Computed values

Ge1 Ni1 Pd1 Si1 (space group Pm) by MACE-MPA-0 (machine-learned potential) => lowest Γ-point phonon frequency excluding acoustic modes (imaginary reported as negative) 87.09 1/cm
WMoS4 (space group Pm), +1% biaxial strain in the (001) plane, other dimensions held by PBE+D3(BJ) => lowest Γ-point phonon frequency excluding acoustic modes (imaginary reported as negative) 145.5 1/cm, one-third of the trace of the high-frequency dielectric tensor 12.46, directionally averaged long-wavelength refractive index 3.530
wurtzite ZnO, +4.5% [112̄0]/[0001] shear strain by LDA => lowest Γ-point phonon frequency excluding acoustic modes (imaginary reported as negative) 93.80 1/cm
ordered In₀.₇₅Ga₀.₂₅Te (space group P3m1) by PBEsol+D3 => lowest Γ-point phonon frequency excluding acoustic modes (imaginary reported as negative) 17.48 1/cm
In3P2Sb (space group Imm2) by PBE => lowest Γ-point phonon frequency excluding acoustic modes (imaginary reported as negative) 48.51 1/cm
Ge1 Mo1 Si1 (space group P4mm) by MACE-MPA-0 (machine-learned potential) => lowest Γ-point phonon frequency excluding acoustic modes (imaginary reported as negative) 80.39 1/cm
titanium carbide TiC (space group P3m1) by GFN1-xTB (tight binding) (remark: doubtful: it relaxed to a cell whose proportions differ from the given one's by over 8%) => lowest Γ-point phonon frequency excluding acoustic modes (imaginary reported as negative) -100.2 1/cm
titanium boride TiB₂ (space group P6/mmm), in the HfB₂ lattice by PET-OMat-S (machine-learned potential) => lowest Γ-point phonon frequency excluding acoustic modes (imaginary reported as negative) 359.1 1/cm
Ta2SiGe (space group Pmm2), +1.5% uniaxial strain along [010] by r2SCAN => lowest Γ-point phonon frequency excluding acoustic modes (imaginary reported as negative) 127.1 1/cm
magnesium lanthanum niobium oxide Mg₂LaNbO₆ (space group Fm3̄m) by PBEsol => lowest Γ-point phonon frequency excluding acoustic modes (imaginary reported as negative) -296.7 1/cm
tetragonal LaC2 (space group I4/mmm), -0.8% uniaxial strain along [001] by PBEsol => lowest Γ-point phonon frequency excluding acoustic modes (imaginary reported as negative) 287.2 1/cm
Ru2AlO4 (space group Fd-3m) by PET-OMat-S (machine-learned potential) => lowest Γ-point phonon frequency excluding acoustic modes (imaginary reported as negative) 167.4 1/cm
C1 N2 Ti3 (space group P3̄m1) by r2SCAN => lowest Γ-point phonon frequency excluding acoustic modes (imaginary reported as negative) 172.3 1/cm
SrCaF4 (space group P4/nmm) by vdW-DF-cx => lowest Γ-point phonon frequency excluding acoustic modes (imaginary reported as negative) 80.66 1/cm
FeTeS (space group Pmn21), +6.75% shear strain between [001] and [100] by PET-OMat-S+D3(BJ) (machine-learned potential) => lowest Γ-point phonon frequency excluding acoustic modes (imaginary reported as negative) 126.6 1/cm
strontium hafnium phosphide SrHfP₂ (space group R3̄m) by PBEsol => lowest Γ-point phonon frequency excluding acoustic modes (imaginary reported as negative) 107.5 1/cm